Calculated properties

HSE gives a platinum-for-bismuth substitution (7-fold site) in NbBiO$_{4}$ (P-1) (25% Pt) (remark: doubtful: the result may have an error that comes from the set-up or the analysis) a mean distance from the doped site to its 7 nearest neighbours of 2.439 Å.

GGA-PBEsol gives Zn substituting for In in InAuZrTe3 (P-1) (1 in 6) (remark: doubtful: a label or description may not fit the structure that was computed) a mean distance from the doped site to its 7 nearest neighbours of 3.199 Å.

r²SCAN predicts that a cadmium-for-titanium substitution in RuTiO$_{3}$ (P2$_{1}$/m) (1 in 8) (remark: doubtful: a label or description may not fit the structure that was computed) has a mean distance from the doped site to its 7 nearest neighbours of 2.592 Å.

r²SCAN predicts that a lutetium-for-barium substitution in high-temperature BaSiO$_{3}$ (25% Lu) has a mean distance from the doped site to its 7 nearest neighbours of 2.559 Å and a change in volume per atom of 1.287 %.